RbLiNpBr6 in P-31c
functional: r2SCAN+rVV10
electron density of states mass: 18 m_e
effective density of conduction states at 300 K: 1.9e+21 per cm³
distance to the next conduction band of its spin: 0.00 eV
hole density of states mass: 20 m_e
effective density of valence states at 300 K: 2.2e+21 per cm³
distance to the next valence band of its spin: 0.00 eV

ZnMn3O10 in P1
functional: r2SCAN+U+rVV10
energy of formation: -1.37 eV/atom

Cu2SbF8 in C2/m
functional: r2SCAN
net moment: 0.09 μB/atom

K2MnSnTe4 in I-42m
functional: r2SCAN+rVV10
energy of formation: -0.79 eV/atom

Y6Si2PTe3 in C2/m
functional: r2SCAN+rVV10
states at Fermi level with spin-orbit coupling: 0.20 per eV per atom

Mg2Pd5Zn in Pbam
functional: r2SCAN
mean Bader charge (Mg): 1.61 e
mean Bader charge (Pd): -0.72 e
mean Bader charge (Zn): 0.39 e

La3RuCu in C2/m
functional: r2SCAN
nearest neighbours (Cu–Cu): 2.39 Å
nearest neighbours (La–Ru): 2.80 Å
nearest neighbours (La–Cu): 2.99 Å

Ir4Pt in I4/m
functional: r2SCAN
unscreened plasma energy of free electrons: 7.92 eV
plasmonic quality −ε1/ε2 at 633 nm: 0.71
sunlight absorbed by an opaque piece: 20 %
daylight through a 10 nm film: 10 %
width of hyperbolic range: 0.00 eV
mean interband ε2 from 800 to 2500 nm: 78